DFT results

DFT (r2SCAN) run on MgLi2SiS4 (space group C2, No. 5) finished: median energy of optical excitations = 7.781 eV, ΔE vs. I-42m order = -9.768 meV atom⁻¹
SevenNet-l3i5 (machine-learned potential) run on Fe3C2 (space group Cmcm, No. 63) finished: formation energy from the elements = 0.05 eV/atom